DFT results

ordered Mg$_{0.75}$Cd$_{0.25}$ (P6$_{3}$/mmc), (10$\bar{1}$1) slab, 3.7 Å thin film by LDA (remark: doubtful) => mean density of states in a window of roughly ±0.2 eV centred on E$_{F}$ 0.744 states/eV per atom
ordered Mg$_{0.5}$Zn$_{0.5}$O (R3m), (11$\bar{2}$0) slab, 8.2 Å thin film by PBEsol+D3 => EA 3.56 eV
NiCu$_{2}$, (010) film, film thickness ~7 Å by PBE => cell parameter a 2.532 Å, lattice parameter b 7.611 Å, average nearest-neighbor distance 2.488 Å, height difference Δz between the highest and lowest atoms 5.330 Å
As2O3 (Fdd2), sheet, 3 layers by r²SCAN+D3(BJ) => average nearest-neighbor distance 1.782 Å, height difference Δz between the highest and lowest atoms 10.61 Å, avg. interlayer spacing 4.488 Å
ordered Al$_{0.25}$Ga$_{0.75}$Sb$_{0.25}$As$_{0.75}$ (R3m) by GFN1-xTB (tight binding) => polycrystalline longitudinal sound velocity 4.265 km s⁻¹, transverse wave speed c$_{T}$ in a polycrystalline solid 2.184 km s⁻¹, Debye characteristic temperature from elastic data 250.5 K
ordered Sn$_{0.5}$Ge$_{0.5}$Se, sheet by PBE (remark: doubtful) => valence band maximum below the vacuum level 5.07 eV
In$_{2}$AlAs$_{3}$ (I$\bar{4}$m2), (100) slab, 4.3 Å thin film by RPBE+D3 (remark: doubtful: it includes the strain energy of another functional's geometry) => surface energy per unit area 0.57 J m⁻²
Hf$_{2}$Al$_{3}$ (Fdd2), neutral point defect V$_{Al}$ (11-fold site), Hf-rich case, periodic cell with 30 atoms by PBEsol => E$_{f}$ 1.80 eV
TiTaSi$_{2}$ (Immm), (100) slab, 5.4 Å thin film by WC (remark: doubtful) => mean density of states in a window of roughly ±0.2 eV centred on E$_{F}$ 0.836 states/eV per atom
In$_{2}$GaAsSb$_{2}$ (P3m1), (11$\bar{2}$0) slab, 8.8 Å thin film by PBE (remark: doubtful: it includes the strain energy of another functional's geometry) => surface energy per unit area 0.35 J m⁻²
rock-salt PbTe (Fm-3m), (110) surface, 13.7 Å film by PBEsol => valence band maximum below the vacuum level 4.73 eV [lab value: PbTe (Fm-3m): ionisation energy = 5 eV (photoemission threshold)]
PbSb2O6-type CaSb$_{2}$O$_{6}$ (P$\bar{3}$1m), (11$\bar{2}$0) slab, 5.3 Å thin film by revTPSS => EA 5.22 eV
InS (P6$_{3}$/mmc), sheet, 3-layer slab by HSE06 => theoretical energy band gap 2.07 eV [lab value: bulk InS (orthorhombic, Pnnm): band gap = 1.9 eV]
ordered Hf$_{0.5}$Ti$_{0.5}$O$_{2}$ (I$\bar{4}$m2), (100) slab, 3.9 Å thin film by PBEsol => average nearest-neighbor distance 1.896 Å, slab thickness between the outermost nuclei 3.214 Å, shortest interatomic distance 1.783 Å
TiPtSi$_{2}$ (Pmn2$_{1}$) by LDA => mean density of states in a window of roughly ±0.2 eV centred on E$_{F}$ 0.380 states/eV per atom
2H-MoTe2 (P63/mmc), In substituting for Mo, 12.5% In by rev-vdW-DF2 (remark: doubtful) => net spin magnetic moment per cell 0.128 μB, largest local magnetic moment (spin contribution) 0.070 μB